Formula, Method, Remark, Heat of reaction ΔH at 298 K [kJ mol⁻¹]
the gas-phase ligand exchange SiH2Cl2 + Al(CH3)3 → SiHCl2CH3 + AlH(CH3)2, PW6B95-D3(BJ)//ωB97X-D3(BJ), not checked against measurements, -14.7